low-density a-InGaZnO4 (ρ = 5.24 g/cm³), Ga atom (bonded to 4 O at 1.80 to 1.93 Å), defect-free, melt-quenched sample 4 by r2SCAN (remark: such values missed their lab check; a learned potential made the glass) → quadrupole coupling C_Q of ⁷¹Ga 24.8 MHz, field-gradient asymmetry η 0.25